Computed values

formula  symmetry  case  functional  theoretical E_gap [eV]  lab value
monoclinic WReS3Se  Cm, no. 8  two-dimensional (2D) nanosheet, 1 ML  HISS+SOC  0.00  -
tetragonal Pd5Zn2Al  I4/mmm, no. 139  (100) slab, 4.0 Å slab  PBEsol  0.00  -
Co3ZnGa2  P4/mmm  -  HSE06  0.00  -
FeNiZn2  P4/mmm  (110) surface, 5.5 Å film  HSE06  0.00  -
W5Mo4  -  (100) film, about 9 Å thick, with Ta for the outermost W  PBEsol  0.00  -
tetragonal AgCuSb  I4/mmm, no. 139  (100) slab, 8.3 Å slab  BEEF-vdW  0.00  -
InGaAs2  Pmc21  (010) surface, 14.4 Å film  HSE06  1.14  Ga0.5In0.5As (alloy): band gap = 0.8 eV (polycrystal, 100 K, direct, n = 5e16 to 2.5e18 cm-3, photoconductivity)
orthorhombic AuSn  Pnma, no. 62  (110) slab, 9.9 Å slab  HSE06  0.00  bulk AuSn (B8_1, P63/mmc): band gap = 0 eV (a metal, no gap)
Mg2SiGeO6  C2/m  -  HSE06  5.73  -
monoclinic Ag2GaS3  Cc, no. 9  -  PBEsol  0.00  -
TaNb3Pd8  Immm  -  LDA  0.00  -
YNi2Cu4  -  (101) film, about 8 Å thick (on the ordered crystal's own axes)  rev-vdW-DF2  0.00  -
orthorhombic Ag4Al3  Immm, no. 71  (100) slab, 4.6 Å slab  PBEsol  0.00  -
Sc6MnAs2  -  (10-10) film, about 12 Å thick (on the ordered crystal's own axes), with Hf for the outermost Sc  HSE03  0.00  -
cubic Sc2IrCo  Fm-3m, no. 225  -  PBEsol  0.00  -
tetragonal Cs2TlVSe4  I-42m, no. 121  (100) slab, 12.7 Å slab  r2SCAN  1.61  -